1. barium metatitanate in P2_1/m, monoclinic, Y substitutional on Ba, 1 in 6: BEEF-vdW (remark: doubtful: it includes the strain energy of another functional's geometry) energy of substitution 0.27 eV
2. silver thioaluminate in P3m1, trigonal, Ti substitutional on Ag, 1 in 9: MS1 (remark: doubtful: it includes the strain energy of another functional's geometry) energy of substitution -0.06 eV
3. Ti4AgIn3 in Fmmm, orthorhombic, Cd substitutional on In (next to 4 Ag and 8 Ti), 1 in 12: DFT (PBEsol) energy of substitution 0.52 eV
4. Ba2Au7Bi in P-4m2, Sb substituting for Bi, 1 in 4: r2SCAN meta-GGA energy of substitution -0.21 eV